{"compound": "BaOsF6", "space_group": "R-3", "system": "(11-20) surface, 3.7 Å film", "method": "r²SCAN", "net magnetic moment μ [μ_B/atom]": 0.25}
{"compound": "YPdAs", "space_group": "P4/nmm", "system": "P substituting for As, 1 in 8", "method": "r²SCAN", "ΔE_sub [eV]": -0.06}